Crystal; Case; Method; Mean bond length from Co to the ligand's sulfuryl O [Å]; Average Co–O distance to the coordinated water molecules [angstrom]; Number of H-bonds donated by the solute to the outer waters; Count of accepted hydrogen bonds from outer-sphere water
[Co(SO4)(H2O)5]+ (solvent: water); "octahedral, singlet, ligand bound by 1 sulfuryl O; ligand, in any protonation state: sulfate"; B3LYP-D4/C-PCM with 12 explicit outer waters; 1.910; 1.921; 8; 5